According to r2SCAN+rVV10, the reaction Ga(CH3)3(g) → Ga(CH3)2* + CH3* (dissociative adsorption) at the two atoms of one dimer (bare Si and bare Si) on 2×1-reconstructed Si(001), otherwise H-terminated (2.36 nm² simulation cell) has a Ga–Si distance for the bond formed in the reaction, in the product of 2.40 Å and a C–Si distance for the bond formed in the reaction, in the product of 1.89 Å.